DFT results

With r2SCAN molecular dynamics, we obtain for the recoil ejection of Al from the surface of bare RuAl(110) (kick along the outward normal to the Al atom, which has 6 Al-Ru and 4 Al-Al bonds to the surface and lies 0.01 Å below the highest atom, 1.00 nm² cell at 0 K, one trajectory after a recoil of 7.821 eV) a force pulling the Al back (at 7.29 fs) of 1.62 eV/Å, a force pulling the Al back (at 15 fs) of 2.34 eV/Å, a force pulling the Al back (at 22 fs) of 2.62 eV/Å, a force pulling the Al back (at 31.51 fs) of 2.15 eV/Å, a force pulling the Al back (at 42.53 fs) of 1.48 eV/Å and a force pulling the Al back (at 52.99 fs) of 1.19 eV/Å.